| compound | theory | remark | result |
|---|---|---|---|
| CH₃C(C)CCH₃ on Ru(0001) | rev-vdW-DF2 | this method missed its lab check | ΔE_form (ref. CH₄(g) and H₂(g)) 3.42 eV |
| Al(CH₃)Cl on Rh(211) | r2SCAN+rVV10//rev-vdW-DF2 | the same calculation in rev-vdW-DF2 missed its lab check; some starts fell apart, so it may be short-lived; the slab's lower magnetic state isn't used | E_f (vs. Al(s), CH₄(g), HCl(g), H₂(g)) -3.43 eV |
| Mo(CO)₅ on Mo(111) | optB88-vdW//rev-vdW-DF2 | the same calculation in rev-vdW-DF2 missed its lab check; some starts fell apart, so it may be short-lived | E_f (vs. Mo(s), CH₄(g), H₂O(g), H₂(g)) 4.94 eV |